{"compound": "CdTe (cadmium(II) telluride)", "space_group": "F4̄3m", "system": "V_Te at the Te core of the 30° Shockley partial dislocation, b = 1/6⟨112⟩, ξ ∥ ⟨110⟩, slip plane (111), lowest-energy core configuration found, one defect every 18.5 Å along the line", "method": "HSE06 on r2SCAN geometries", "remark": "the same calculation in r2SCAN missed its lab check in Si; includes the potential of a charged line, which depends on the cell", "dislocation binding energy of the defect with charge +2, positive if attractive [eV]": 1.71}
{"compound": "reaction 2 Co(iPr-amd)2(g) + SiHCl3(g) + H2(g) → Co2Si(s) + 3 HiPr-amd(g) + CH3CH(CH3)NCCH2(g) + CH3CN(g) + 1/2 C2H4(g) + 3 HCl(g)", "system": "HiPr-amd: N,N'-diisopropylacetamidine, iPr-amd: N,N'-diisopropylacetamidinate", "method": "RPBE//rev-vdW-DF2", "remark": "this method missed its lab check, putting depositions too far uphill", "ΔE_rxn (electronic) [eV]": 0.29, "free energy change of the reaction at 200 °C, 1 bar of each gas [eV]": -3.75, "free energy change of the reaction at 300 °C, 1 bar of each gas [eV]": -4.54, "free energy change of the reaction at 400 °C, 1 bar of each gas [eV]": -5.32}
{"compound": "SiH₂Cl₂* scission to SiHCl₂* + H* over Ni-terminated δ-phase Ni₂Si (100) (lattice axes b < a < c) carrying 2.9 preadsorbed CH₂CHCH₂ per nm²", "system": "1.05 nm² surface supercell", "method": "harmonic transition-state theory on r2SCAN+rVV10//rev-vdW-DF2", "remark": "the same calculation in rev-vdW-DF2 missed its lab check on clean surfaces' barriers; the layer rearranges into a higher form than its reference, and a lower one may exist", "log10 k_fwd (s⁻¹) at 200 °C": 12.5, "log10 k_fwd (s⁻¹) at 300 °C": 12.6, "log10 k_fwd (s⁻¹) at 400 °C": 12.7, "log10 of the reverse rate coefficient in s⁻¹ per surface site at 300 °C, for unit coverages of the reacting species": 12.7, "log10 of the reactive sticking probability at 300 °C, assuming no blocking by the layer": 0.0}
{"compound": "CH₄ + bare WC(0001) (W-terminated) system", "system": "coverage 1.14 × 10¹⁴ cm⁻², molecular state", "method": "r2SCAN+rVV10", "Q_Bader(adsorbate), net [e]": -0.03, "work function shift upon adsorption [eV]": -0.24}